{"compound": "single F-for-Se substitution in a freestanding 2H-WSe2 monolayer strained in plane to ε_xx = ε_yy = +2%", "method": "HSE", "remark": "a lower bound, as the guest's own compounds aren't counted; not checked against measurements", "formation energy at q = 0 under tungsten-rich conditions with F2 gas as the fluorine source [eV]": -1.00, "formation energy at q = 0 under selenium-rich conditions with F2 gas as the fluorine source [eV]": -0.04}
{"compound": "Mo on N's site in free-standing monolayer h-BN", "method": "r2SCAN+rVV10", "remark": "depends on the cell's size; a lower bound, as the guest's own compounds aren't counted; not checked against measurements", "E^f(q = 0) at the B-rich limit, Mo chemical potential set by bulk bcc Mo [eV]": 7.63, "E^f(q = 0) at the N-rich limit, Mo chemical potential set by bulk bcc Mo [eV]": 10.32}
{"compound": "Fe_Mo+V_Te defect complex in free-standing 2H-MoTe2 single layer", "method": "HSE", "remark": "a hybrid suits the metal reservoir poorly; not checked against measurements", "formation energy when neutral (from bcc Fe, bcc Mo and solid Te) [eV]": 3.49}
{"compound": "interstitial Cl inside the layer in free-standing monolayer ZrNCl (β)", "method": "r2SCAN+rVV10", "remark": "the same atoms are lower as another defect; not checked against measurements", "ΔH_f(q = 0) vs Cl2 gas [eV]": 4.50}
{"compound": "Ti_ad on free-standing ML 2H-MoS2 at 2% tensile biaxial strain", "method": "r2SCAN+rVV10", "remark": "not checked against measurements", "neutral formation energy referenced to hcp Ti [eV]": 1.66}